DFT results

At the HSE06 hybrid DFT level, the point defect Sb_{Bi} in trigonal CsGeBiBr₆ in P312, #149 (25% Sb) shows a theoretical largest gap near EF of 3.463 eV and a theoretical occupied-unoccupied gap of 3.463 eV.
At the HSE06 hybrid DFT level, orthorhombic SrI₂ in Pbca, #61 shows a theoretical minimum direct band gap of 4.882 eV.
According to vdW-DF, the neutral point defect Pᵢ in alpha-SrGeP₂O₈ (48-atom cell, from the pure elements) (remark: doubtful: it includes the strain energy of another functional's geometry) has a defect formation energy of 4.53 eV.
According to r2SCAN meta-GGA, the point defect Pd_{Mg} (site 1 of 2) in beta-MgMoO₄ in C2/m, #12 (1 in 4) has a lattice parameter a of 10.28 Å, a unit-cell edge length b of 9.437 Å, a c of 7.094 Å, an average distance from the dopant site to its 6 nearest neighbors of 2.176 Å and a volume change per atom of 2.696 %.